Computed values

* amorphous InGaZnO4, O atom (neighbours Zn at 1.95 Å (which has 6 O), Ga at 1.95 Å (6 O), Zn at 2.00 Å (5 O), In at 2.17 Å (7 O)), defect-free, quenched sample 7: HSE06 ΔSCF on r²SCAN geometries (remark: not checked against measurements; a learned potential made the glass) oxygen 1s core-level binding energy minus its mean value in the film without defects -0.84 eV
* bare monoclinic ZrO2(-111), O atom (in C5H7O2; bonded to C, and to Zr of the surface; one of 2 alike) of reacted acetylacetone (enol) (split into C5H7O2 (on Zr) and H (on O)), coverage 0.75 per nm²: PBEsol ΔSCF on r²SCAN+rVV10 geometries (remark: not checked against measurements; other products may be lower) O 1s XPS chemical shift from O bound to C in gas-phase acetylacetone (Hacac) -0.67 eV
* a-InGaZnO (In:Ga:Zn = 1:3:2), O atom (neighbours Zn at 1.93 Å (which has 4 O), Ga at 2.03 Å (5 O), In at 2.16 Å (6 O); 3.89 Å from the defect) at an O vacancy holding one H (charge -1; as H on metal; the missing O was bonded to 1 In, 1 Ga and 1 Zn; nearest metals Zn at 1.8 Å, In at 2.3 Å, Ga at 2.8 Å, Zn at 3.2 Å and Ga at 3.5 Å): LAK ΔSCF on r²SCAN geometries (remark: not checked against measurements; a learned potential made the glass; metals trap two of the electrons, and in HSE06 such forms are almost never as stable as charge +1; includes a lasting rearrangement of the glass; without the cell's charged background, about 0.2 eV higher per unit of positive charge) oxygen 1s core-level binding energy minus its mean value in the film without defects -0.63 eV
* non-crystalline In-Ga oxide of metal composition In:Ga = 3:1, O atom (of a hydroxyl; neighbours Ga at 2.03 Å (which has 6 O), In at 2.29 Å (6 O), In at 2.32 Å (4 O); H at 0.966 Å; 0.97 Å from the defect) at interstitial H (charge -1; as a hydroxyl; nearest metals In at 2.6 Å, Ga at 2.6 Å, In at 2.8 Å, In at 2.8 Å and In at 3.1 Å): HSE06 ΔSCF on r²SCAN geometries (remark: a learned potential made the glass; it may ionize in a larger cell; metals trap two of the electrons, and in HSE06 such forms are almost never as stable as charge +1; includes a lasting rearrangement of the glass; without the cell's charged background, about 0.2 eV higher per unit of positive charge) oxygen 1s core-level binding energy minus its mean value in the film without defects 1.12 eV
* hexagonal La2O3 (P-3m1), Ti on La's site, charge +1, atom: O with 1 Ti at 1.83 Å and 3 La at 2.43 Å, 1.8 Å from the defect: r²SCAN ΔSCF (remark: such values missed their lab check) O 1s binding energy shift with respect to the corresponding site in the pristine bulk 1.33 eV, ΔEB(O 1s) relative to the perfect-crystal O site average 1.46 eV, initial-state contribution to the O 1s core-level shift relative to the same site in the perfect crystal 1.23 eV, final-state relaxation contribution to the O 1s BE shift from the perfect-lattice value at the same site 0.10 eV
* TaN(001)/a-HfO2/TaN(001) MIM structure with 4.8 added oxygen atoms per nm², O atom (bonded to 2 Hf at 2.01 to 2.10 Å and 1 Ta at 2.38 Å; 1.8 Å from the defect's centre; 2.2 Å into the amorphous HfO2 from the electrode's outer plane) at an O vacancy (3.8 Å into the amorphous HfO2 from the electrode's outer plane) in a stack: r²SCAN ΔSCF (remark: atoms' shifts narrowly missed their lab check; one small model of the interface; the stack has a lower, rebuilt form; the shift's zero is unsure by a few tenths of an eV) O 1s core-level shift relative to the mean binding energy 3 to 5.5 Å from the metal in defect-free amorphous HfO2 0.01 eV
* amorphous Si3N4 with 4.3 NH2 and 4.3 NH per nm², O atom (in a molecule with no bond to the surface; bonded to H and C; donating an H bond to N) of intact adsorbed HCOOH, coverage 0.86 per nm²: PBEsol ΔSCF on r²SCAN+rVV10 geometries (remark: not checked against measurements; one small patch, and a learned potential made the glass; the surface is metastable, as it has a lower form) ΔBE(O 1s) vs. O bonded to H and C in HCOOH(g) -3.71 eV
* non-crystalline In-Ga oxide of metal composition In:Ga = 1:5, O atom (neighbours Ga at 1.86 Å (which has 4 O), Ga at 1.88 Å (4 O), Ga at 1.96 Å (3 O); 2.9 Å from the defect) at an O vacancy (charge 0; the missing O was bonded to 3 Ga; nearest metals Ga at 1.4 Å, Ga at 1.5 Å, Ga at 2.3 Å, Ga at 2.7 Å and Ga at 3.4 Å): LAK ΔSCF on r²SCAN geometries (remark: not checked against measurements; a learned potential made the glass; includes a lasting rearrangement of the glass) oxygen 1s core-level binding energy minus its mean value in the film without defects 0.66 eV
* amorphous Ga-Zn oxide (Ga:Zn = 1:2), O atom (neighbours Ga at 1.87 Å (which has 4 O), Zn at 1.97 Å (4 O), Zn at 2.00 Å (4 O), Zn at 2.17 Å (4 O)), defect-free, quenched sample 1: r²SCAN ΔSCF (remark: not checked against measurements; a learned potential made the glass) oxygen 1s core-level binding energy minus its mean value in the film without defects 0.54 eV
* a-InGaZnO (In:Ga:Zn = 1:2:1), O atom (neighbours Ga at 1.83 Å (which has 4 O), Ga at 2.02 Å (5 O), In at 2.29 Å (5 O), In at 2.49 Å (5 O); 2.78 Å from the defect) at an O vacancy holding two H (charge 0; as two H on metals; the missing O was bonded to 3 In; nearest metals In at 2.1 Å, In at 2.1 Å, In at 2.1 Å, Ga at 3.2 Å and Zn at 3.7 Å): LAK ΔSCF on r²SCAN geometries (remark: not checked against measurements; a learned potential made the glass) oxygen 1s core-level binding energy minus its mean value in the film without defects 0.00 eV
* 4H-SiC, substitutional B impurity at the C site neighboring a substitutional O impurity at the C site, 4H polytype, charge -1, on the C site with 4 Si at 1.89 Å, atom: O with 2 Si at 1.67 Å, part of the defect: PBEsol ΔSCF on r²SCAN geometries (remark: such values missed their lab check) O 1s core-level binding energy shift relative to substitutional O on the C site in charge state +2 -3.02 eV
* α-Al2O3 (No. 167), Al monovacancy neighboring H in an interstitial position, charge -2, atom: O with 3 Al at 1.77 to 1.85 Å, 2.0 Å from the defect: HSE06 ΔSCF on r²SCAN geometries (remark: such values missed their lab check) O 1s core-electron binding energy shift (ΔCEBE) relative to the pristine lattice -1.99 eV